[PBEsol] Bi5SnPt3 (P31m): net magnetic moment μ = 0.00 μB per atom
[PBE0] α-Ga2O3 (R-3c): theoretical smallest valence-to-conduction band separation at the same k-point = 5.61 eV, crystal density = 6.47 g/cm³, signed distance to the hull of all other phases (positive above) = 29 meV atom⁻¹; vs measured: smallest direct gap 5.3 eV (α (corundum)), density 6.44 g/cm³ (α, X-ray density)
[r2SCAN] Ba4OF6 (P42/nmc): volume per atom = 21.5 Å³ per atom
[optB86b-vdW] Al16InSb15O48 (R3): crystal density = 4.64 g/cm³, signed distance to the hull of all other phases (positive above) = 36 meV atom⁻¹